Simulation summary

r2SCAN meta-GGA gives the neutral O vacancy (VO) (site 1 of 3) in GaAgSe2O8 (No. 12) (supercell size: 48 atoms) a greatest distance moved by any host atom of 0.280 Å.